PBEsol ΔSCF on r2SCAN+rVV10 geometries predicts that a C atom (in C4H10Al; bonded to 3 H and C; one of 2 alike) of reacted AlEt3 (split into C4H10Al (on O) and C2H5 (on Si)) on amorphous SiO2 with 4.1 Si-CH3 groups/nm² (coverage 0.69 × 10¹⁴ cm⁻²) (remark: its lab check passed, but had no case like this; one small patch, and a learned potential made the glass; other products may be lower) has a BE(C 1s) relative to E_vac of the surface prior to adsorption (single-line experimental calibration) of 290.19 eV.
HSE06 ΔSCF on r2SCAN+rVV10 geometries predicts that a C atom (bonded to 3 H and Si; one of 3 alike) of intact adsorbed SiMe3(NMe2) on bare m-HfO2(-111) surface (coverage 0.76 × 10¹⁴ cm⁻²) (remark: its lab check passed, but had no case like this) has a BE(C 1s) relative to E_vac of the surface prior to adsorption (single-line experimental calibration) of 289.95 eV.